First-principles data

crystal & system & method & remark & result \\
\hline
diamond(100)-(2×1), with one H on each dimer atom, after replacing 1.0 H per nm² by Cl & 1.01 nm² supercell & r2SCAN+rVV10 & - & number of severed backbonds in the slab cell 0 \\
α-cristobalite SiO2(101) with 4.9 single Si-OH groups per nm² & etch step (*CH2)SiF2(CH3) + HF(g) + H2O(g) → *CH3 + H2O(g) + SiF3(CH3)(g) (HF breaking the last Si-C back bond, with H2O as the proton's relay), 1.63 nm² supercell & HSE06-D3(BJ)//r2SCAN+rVV10 & not checked against measurements & E_coads of both molecules before reaction (negative if bound) -1.23 eV; reaction energy from the separated reactants to the separated products -1.04 eV; reaction energy to the adsorbed products, referenced to the separated reactants, excluding desorption -2.06 eV; co-desorption energy of the two gaseous products 1.02 eV \\